DFT results

r²SCAN predicts that grain-boundary S in fcc Ir, S11 (113)[1-10] symmetric tilt boundary (most favorable segregation site, 1 solute per 0.86 nm²) has a solute-to-nearest-Ir distance for the S solute of 2.31 angstrom, a Bader charge of the S solute of -0.24 e and a volume of the Voronoi polyhedron around the S solute of 14.8 Å3.